DFT results

According to HSE06, an isolated sheet of NbTe2 (remark: doubtful: this k-mesh is coarse for a metal) has an E_vac − E_F of 5.14 eV. At the WC level, the BiSnPt2(100) surface (Pmmn) (8.4 Å film) shows an E_vac − E_F of 4.35 eV. At the r2SCAN level, the (110) surface of Y4AlSe2 (Cmcm) (7.6 Å film) shows an E_vac − E_F of 3.18 eV. According to LDA, the SnLaMg2Ge(100) surface (I4mm) (8.8 Å film) has an E_vac − E_F of 3.82 eV. At the r²SCAN+SOC level, the AgPtSc(001) surface (P4/nmm) (8.7 Å film) shows an E_vac − E_F of 4.61 eV. At the vdW-DF2 level, the SnZr3N(100) surface (Cmcm) (3.4 Å film) shows an E_vac − E_F of 3.83 eV. At the r2SCAN level, the (101) surface of Mg4Pd5Bi (P4/mmm) (9.5 Å film) shows an E_vac − E_F of 3.78 eV. At the HSE06 level, the GaCuAu2Sc4(11-20) surface (R-3m) (11.7 Å film) shows an E_vac − E_F of 3.80 eV. According to r2SCAN, the (11-20) surface of Ni2AuSn4 (R-3m) (8.4 Å film) has an E_vac − E_F of 4.61 eV. According to BEEF-vdW, the (100) surface of Cu2Zn3 (Fdd2) (8.7 Å film) has an E_vac − E_F of 4.71 eV. At the HISS level, the Au2Zr(100) surface (I4/mmm) (5.3 Å film) shows an E_vac − E_F of 4.19 eV. At the LDA level, a thin (100)-oriented layer of TaHf2Si2 (about 14 Å thick (on the ordered crystal's own axes), with Nb for the outermost Hf) shows an E_vac − E_F of 4.51 eV. At the HSE06 level, the AlMo3V3(100) surface (P-1) (10.2 Å film) shows an E_vac − E_F of 4.33 eV. At the r²SCAN+D3(BJ) level, a sheet of TiSnSSe3 (Cm) (1 layer) (remark: doubtful) shows an E_vac − E_F of 5.99 eV. At the PBEsol level, the RuCeAsO(101) surface (P4/nmm) (10.8 Å film) shows an E_vac − E_F of 2.92 eV. According to HISS, the CuSr2(100) surface (I4/mcm) (11.4 Å film) (remark: doubtful: the cells may differ in a second way, such as a distortion that only some of them made, so their differences needn't come from the stated change) has an E_vac − E_F of 2.46 eV.